Crystal	Space group	Method	Calculated E<sub>gap</sub> [eV]
ScGa<sub>2</sub>In<sub>3</sub>N<sub>6</sub>	#8	HSEsol	1.87